DFT results

Ga2Ge2O7 in No. 15 / DFT-r2SCAN / bulk modulus K: 105 GPa